Calculated properties

r2SCAN with HSE06 band edges run on Fr₂ZrW₃O₁₂ in C2, vacancy on the O sublattice, 4c (0.13, 0.69, 0.69) (remark: further charges may be stable) finished: number of unpaired electrons per defect of charge +2 = 0.00, number of unpaired electrons per defect of charge +1 = 1
r2SCAN with HSE06 band edges run on YAl₇N₈ in Cm, C incorporated on the N sublattice, at (0.7, 0, 0.01), Wyckoff 2a (remark: further charges may be stable) finished: number of unpaired electrons per defect of charge +3 = 0.00, number of unpaired electrons per defect of charge +1 = 0.00, number of unpaired electrons per defect of charge 0 = 1, number of unpaired electrons per defect of charge -1 = 0.00
r2SCAN with HSE06 band edges run on Cu₂Al₂Se₃S in C2, vacancy on the S sublattice finished: number of unpaired electrons per defect of charge +2 = 0.00, number of unpaired electrons per defect of charge 0 = 0.00, number of unpaired electrons per defect of charge -1 = 1, number of unpaired electrons per defect of charge -2 = 0.00
r2SCAN with HSE06 band edges run on Y(CN₂)F in P2₁/m, Mg incorporated on the Y sublattice (remark: further charges may be stable) finished: number of unpaired electrons per defect of charge 0 = 1, number of unpaired electrons per defect of charge -1 = 0.00
r2SCAN with HSE06 band edges run on ZnGaAsS in R3m, Co incorporated on the Zn sublattice (remark: further charges may be stable) finished: number of unpaired electrons per defect of charge 0 = 3, number of unpaired electrons per defect of charge -1 = 2
r2SCAN with HSE06 band edges run on α-Ge₃N₄, Ni incorporated on the Ge sublattice, 6c (0.08, 0.51, 0) (remark: further charges may be stable) finished: number of unpaired electrons per defect of charge +1 = 1, number of unpaired electrons per defect of charge 0 = 2, number of unpaired electrons per defect of charge -1 = 3, number of unpaired electrons per defect of charge -2 = 2
r2SCAN+rVV10 with HSE06 band edges run on Ba(AsF₆)₂ in P1, Ge incorporated on the As sublattice, at (0.9, 0.67, 0.74), Wyckoff 1a (remark: further charges may be stable) finished: number of unpaired electrons per defect of charge +1 = 0.00, number of unpaired electrons per defect of charge 0 = 1, number of unpaired electrons per defect of charge -1 = 0.00
r2SCAN with HSE06 band edges run on α-Li₃BO₃, vacancy on the B sublattice finished: number of unpaired electrons per defect of charge +2 = 1, number of unpaired electrons per defect of charge +1 = 0.00, number of unpaired electrons per defect of charge 0 = 1, number of unpaired electrons per defect of charge -1 = 0.00, number of unpaired electrons per defect of charge -2 = 1, number of unpaired electrons per defect of charge -3 = 0.00
r2SCAN+rVV10 with HSE06 band edges run on Y₂MgSe₄ in Fd-3m, native Se interstitial finished: number of unpaired electrons per defect of charge +2 = 0.00, number of unpaired electrons per defect of charge +1 = 1, number of unpaired electrons per defect of charge 0 = 0.00
r2SCAN+rVV10 with HSE06 band edges run on Ge₄Se₃S in P-1, vacancy on the Se sublattice, 2i Wyckoff site with reduced coordinates (0.3, 0.3, 0.35) (remark: further charges may be stable) finished: number of unpaired electrons per defect of charge +2 = 0.00, number of unpaired electrons per defect of charge 0 = 0.00, number of unpaired electrons per defect of charge -1 = 1, number of unpaired electrons per defect of charge -2 = 0.00
r2SCAN with HSE06 band edges run on pyrite-type SnO₂, vacancy on the Sn sublattice (remark: further charges may be stable) finished: number of unpaired electrons per defect of charge +4 = 0.00, number of unpaired electrons per defect of charge +3 = 1, number of unpaired electrons per defect of charge +2 = 0.00, number of unpaired electrons per defect of charge 0 = 2, number of unpaired electrons per defect of charge -4 = 0.00
r2SCAN with HSE06 band edges run on rhombohedral BiAlO3 in R3c, Cl on O's site (remark: further charges may be stable) finished: number of unpaired electrons per defect of charge +1 = 0.00, number of unpaired electrons per defect of charge 0 = 1
r2SCAN+rVV10 with HSE06 band edges run on SrSbS₂F in P-1, O incorporated on the F sublattice, 2i Wyckoff site with reduced coordinates (0.5, 0.25, 1.0) finished: number of unpaired electrons per defect of charge +2 = 1, number of unpaired electrons per defect of charge +1 = 0.00, number of unpaired electrons per defect of charge -1 = 0.00
r2SCAN+rVV10 with HSE06 band edges run on In₂TeSe₄ in I4/m, Ni incorporated on the Te sublattice (remark: further charges may be stable) finished: number of unpaired electrons per defect of charge 0 = 0.00, number of unpaired electrons per defect of charge -1 = 1
r2SCAN with HSE06 band edges run on inverse spinel Mg₂SnO₄ in Imma, N incorporated on the O sublattice, 8i Wyckoff site with reduced coordinates (0.23, 0.25, 0.0) finished: number of unpaired electrons per defect of charge +1 = 2, number of unpaired electrons per defect of charge 0 = 1, number of unpaired electrons per defect of charge -1 = 0.00
r2SCAN with HSE06 band edges run on Ca₂TiO₄ in Pnma, native Ca interstitial (remark: further charges may be stable) finished: number of unpaired electrons per defect of charge +2 = 0.00, number of unpaired electrons per defect of charge +1 = 1, number of unpaired electrons per defect of charge 0 = 2